Calculations on SrPtCd in Pnma with DFT (r2SCAN) yield a magnetic moment of 0.00 μB/atom.

With DFT (r2SCAN), we obtain for CaCuGe2 in Cmcm a magnetic moment of 0.00 μB/atom.

With DFT (r2SCAN), we obtain for Sc₆Ir₂O in P2₁/c a magnetic moment of 0.00 μB/atom.

Calculations on CuCd₄Se₅ in I4̄m2 with DFT (r2SCAN) (remark: the magnetic order is undecided) yield a magnetic moment of 0.00 μB/atom.

With r²SCAN+D4, we obtain for Sb₄As₃ in R3̄m a magnetic moment of 0.00 μB/atom.

Calculations on monoclinic wolframite scandium niobate with r²SCAN+rVV10 yield a magnetic moment of 0.00 μB/atom.

With hybrid DFT (HSE06), we obtain for CaBi2Ta2O9 in I4/mmm a magnetic moment of 0.00 μB/atom.

Calculations on Mn3FeAl4 in P4/mmm with DFT (r2SCAN) yield a magnetic moment of 0.07 μB/atom.

With DFT (r2SCAN), we obtain for LaAsP₄ in P2₁/m a magnetic moment of 0.00 μB/atom.

With HSE06+D3, we obtain for Tl₄ThSe₄ in C2/m a magnetic moment of 0.00 μB/atom.

With r²SCAN+rVV10, we obtain for Mg₂CdSe₃ in Cmc2₁ a magnetic moment of 0.00 μB/atom.

Calculations on GaPSe₂S₂ in C2 with r²SCAN+rVV10 yield a magnetic moment of 0.00 μB/atom.

Calculations on TlGaSe₂ (thallium gallium diselenide) in I4/mcm with DFT (r2SCAN) yield a magnetic moment of 0.00 μB/atom.

Calculations on Zr₂Cu₂Zn₁₅ in R3̄m with DFT (r2SCAN) yield a magnetic moment of 0.00 μB/atom.

With r²SCAN+rVV10, we obtain for OsGa₃ in P4₂/mnm a magnetic moment of 0.00 μB/atom.

Calculations on CuMg2InSe4 in Pmn21 with r²SCAN+rVV10 yield a magnetic moment of 0.00 μB/atom.